Within DFT (r2SCAN), LiLuPd₂ [P4/mmm] is found to have a r2SCAN electron-phonon resistivity at 300 K in the lowest-resistivity direction of 7.85 μΩ-cm, a resistivity ratio of the least conductive to the most conductive direction at the r2SCAN level of 1.73, a phonon contribution to the resistivity at 77 K (Ziman formula, r2SCAN meta-GGA) of 2.07 μΩ-cm, a phonon-limited (1/ρ)(dρ/dT) at T = 300 K from r2SCAN of 0.36 % per K, a Drude relaxation time at 300 K of 26.1 fs and an unscreened plasma frequency ωp from the r²SCAN functional of 4.14 eV. Within DFT (r2SCAN), Sr₂Pd₂Zn [Immm] is found to have a r2SCAN electron-phonon resistivity at 300 K in the lowest-resistivity direction of 9.95 μΩ-cm. Within DFT (r2SCAN), SrPd₂Ag₃ [Amm2] is found to have a r2SCAN electron-phonon resistivity at 300 K in the lowest-resistivity direction of 5.92 μΩ-cm. Within DFT (r2SCAN), LiSc₂Be₆P₆ [P3̄1m] is found to have a r2SCAN electron-phonon resistivity at 300 K in the lowest-resistivity direction of 18.60 μΩ-cm, a resistivity ratio of the least conductive to the most conductive direction at the r2SCAN level of 11.63, a phonon contribution to the resistivity at 77 K (Ziman formula, r2SCAN meta-GGA) of 2.07 μΩ-cm, a temperature coefficient of the phonon-limited resistivity at 300 K of 0.435 % per K, a r2SCAN Drude scattering time τ at 300 K of 25.3 fs and an unscreened plasma frequency ωp from the r²SCAN functional of 2.69 eV. rock salt ThAs was studied in DFT (r2SCAN), where its r2SCAN electron-phonon resistivity at 300 K in the lowest-resistivity direction equals 17.45 μΩ-cm, its resistivity ratio of the least conductive to the most conductive direction at the r2SCAN level equals 1, its phonon contribution to the resistivity at 77 K (Ziman formula, r2SCAN meta-GGA) equals 3.33 μΩ-cm, its phonon-limited (1/ρ)(dρ/dT) at T = 300 K from r2SCAN equals 0.35 % per K, its r2SCAN Drude scattering time τ at 300 K equals 9.7 fs and its unscreened plasma frequency ωp from the r²SCAN functional equals 5.37 eV. Within DFT (r2SCAN), Ni₅Be₄Si₃ [R3̄m] is found to have a r2SCAN electron-phonon resistivity at 300 K in the lowest-resistivity direction of 5.87 μΩ-cm, a resistivity ratio of the least conductive to the most conductive direction at the r2SCAN level of 2.28, a phonon contribution to the resistivity at 77 K (Ziman formula, r2SCAN meta-GGA) of 0.48 μΩ-cm, a phonon-limited (1/ρ)(dρ/dT) at T = 300 K from r2SCAN of 0.443 % per K, a r2SCAN Drude scattering time τ at 300 K of 25.6 fs and an unscreened plasma frequency ωp from the r²SCAN functional of 5.15 eV. Within DFT (r2SCAN), ThBiSb [I4/mmm] is found to have a r2SCAN electron-phonon resistivity at 300 K in the lowest-resistivity direction of 14.32 μΩ-cm, a resistivity ratio of the least conductive to the most conductive direction at the r2SCAN level of 1.58, a phonon contribution to the resistivity at 77 K (Ziman formula, r2SCAN meta-GGA) of 3.42 μΩ-cm, a phonon-limited (1/ρ)(dρ/dT) at T = 300 K from r2SCAN of 0.34 % per K, a Drude relaxation time at 300 K of 14.7 fs and an unscreened plasma frequency ωp from the r²SCAN functional of 4.52 eV. MgRhSb [F-43m] was studied in DFT (r2SCAN), where its r2SCAN electron-phonon resistivity at 300 K in the lowest-resistivity direction equals 13.27 μΩ-cm, its resistivity ratio of the least conductive to the most conductive direction at the r2SCAN level equals 1, its phonon contribution to the resistivity at 77 K (Ziman formula, r2SCAN meta-GGA) equals 2.44 μΩ-cm, its phonon-limited (1/ρ)(dρ/dT) at T = 300 K from r2SCAN equals 0.352 % per K, its r2SCAN Drude scattering time τ at 300 K equals 8.3 fs and its unscreened plasma frequency ωp from the r²SCAN functional equals 6.67 eV.